- InFeTa2O8 (No. 8): OFR2 (remark: doubtful) effective mass of electrons 4.78 mₑ
- Fe3PtNi3 (No. 107), Pd(Ni) center (next to 8 Fe and 4 Ni), 1 in every 15 substituted: GAM density of states N(E) averaged over approximately E_F ± 0.4 eV 0.988 states/eV per atom, DOS spin polarization near E_F -65.91 %, cell spin magnetic moment 54.11 Bohr magnetons, largest atomic spin magnetic moment 2.969 Bohr magnetons
- (110) Cd2OTe surface (No. 122), film 4.1 angstroms in thickness: N12-SX calculated band-gap energy 2.88 eV
- LaPd2GeSb (No. 129): mBEEF density of states N(E) averaged over approximately E_F ± 0.2 eV 0.406 states/eV per atom
- TaRuP (No. 62), neutral V(Ta) center, 24-atom supercell, referenced to the pure elements: r²SCAN+SOC (remark: doubtful: it includes the strain energy of another functional's geometry) defect formation energy 2.27 eV
- MoOBr4 (No. 1): r²SCAN+rVV10 volume 25.9 Å³ per atom
- Cs2AuP (No. 63): PET-OMat-S+D3(BJ) (machine-learned potential) Hill shear modulus 7.06 GPa, isotropic Young's modulus in the Voigt–Reuss–Hill (VRH) scheme 18.73 GPa, highest Γ-point phonon frequency of the simulation cell 290.5 cm^-1, Poisson's ratio (Voigt–Reuss–Hill average) 0.327, longitudinal acoustic velocity (polycrystalline average) 2.142 km/s, shear sound speed (polycrystalline) 1.086 km/s
- (100) Hg2ZnO3 surface (No. 36), film 15.8 angstroms in thickness: HSE06 hybrid DFT calculated minimum vertical band gap 0.914 eV
- (101) LaIrSbO surface (No. 129), film 7.6 angstroms in thickness: r²SCAN+D3(BJ)-ATM density of states N(E) averaged over approximately E_F ± 0.2 eV 0.203 states/eV per atom
- (0001) YAgSSe surface (No. 166), film 10.9 angstroms in thickness: DFT-LDA E_surf 0.49 J/m^2
- Y3NiIn5 (P31m), neutral In vacancy (12-fold site), 27-atom cell: vdW-DF3-opt2 density of states N(E) averaged over approximately E_F ± 0.4 eV 0.481 states/eV per atom
- Nb2Pd9Bi (P4/mmm), W substituting for Nb, 1 in 4: vdW-DF-cx (remark: doubtful: it includes the strain energy of another functional's geometry) energy of substitution 1.86 eV
- TaAuAg (No. 129): vdW-DF3-opt2 (remark: doubtful: it includes the strain energy of another functional's geometry) formation energy from the elements -0.10 eV/atom
- La5Ru2 (No. 2), Au(Ru) center, 1 in every 8 substituted: HSE06 hybrid DFT energy of substitution -0.73 eV
- Co4GaAl3 (No. 47): r2SCAN meta-GGA density of states N(E) averaged over approximately E_F ± 0.4 eV 0.480 states/eV per atom
- Hf3Pt2NiAl3 (P-62m), (10-10) surface, 6.1 Å film: MACE-MPA-0 (machine-learned potential) E_surf 1.89 J/m^2
- Ra2Sn (Fm-3m): GGA-PBEsol formation energy from the elements -0.45 eV/atom
- Nb2Fe (No. 139), neutral Fe(Nb) center, 27-atom simulation cell, Nb-rich chemical potentials: r2SCAN meta-GGA defect formation energy 0.10 eV
- AgCu3In4Te8 (P1), Pb substituting for Cu (site 1 of 3), 1 in 6: HSE06 hybrid DFT calculated widest gap in the density of states around E_F 0.925 eV, calculated HOMO-LUMO gap 0.000 eV
- La6IrCoPt2 (No. 146): SG4 density of states N(E) averaged over approximately E_F ± 0.4 eV 0.772 states/eV per atom
- Fe2Ni7 (No. 162), neutral V(Fe) center, 27-atom simulation cell, Ni-rich chemical potentials: r2SCAN meta-GGA defect formation energy 1.27 eV
- (100) In2AlAs2Sb surface (No. 119), film 6.5 angstroms in thickness: r²SCAN+SOC calculated minimum vertical band gap 0.805 eV
- Ta2Nb5 (I4/mmm), (110) surface, 6.9 Å film: GGA-PBEsol density of states N(E) averaged over approximately E_F ± 0.2 eV 1.290 states/eV per atom
- TaNi (No. 123), neutral V(Ni) center, 32-atom simulation cell, Ni-rich chemical potentials: HSE06 hybrid DFT (remark: doubtful: it includes the strain energy of another functional's geometry) defect formation energy 2.20 eV
- VAu7Cu8 (No. 69), near configuration: HSE06 hybrid DFT (remark: doubtful: it includes the strain energy of another functional's geometry) pair binding energy (negative = bound) 1.566 eV
- (11-20) CdZn3Se2Te2 surface (No. 156), film 4.2 angstroms in thickness: HSE06 hybrid DFT calculated minimum vertical band gap 3.421 eV
- (101) Ti5Sb3 surface (No. 140), film 4.8 angstroms in thickness: GGA-PBEsol density of states N(E) averaged over approximately E_F ± 0.2 eV 1.195 states/eV per atom
- C (Fd-3m), neutral C vacancy, 54-atom cell, from the pure elements: r2SCAN meta-GGA defect formation energy 6.43 eV; vs measured: C (graphite, P63/mmc): vacancy formation energy 7 eV (for C)
- NbCu2, (110)-oriented film, approximately 10 Å thick, {100} in cubic notation: vdW-DF-cx E_vac − E_F 4.42 eV
- NbMoCN (No. 187): HSE06 hybrid DFT density of states N(E) averaged over approximately E_F ± 0.4 eV 0.265 states/eV per atom
- Nb2IrCo3 (No. 194): SG4 density of states N(E) averaged over approximately E_F ± 0.4 eV 1.314 states/eV per atom
- CsCrSe2 (No. 166): HSE06 hybrid DFT calculated widest gap in the density of states around E_F 1.753 eV, calculated HOMO-LUMO gap 1.753 eV, largest atomic spin magnetic moment 3.252 Bohr magnetons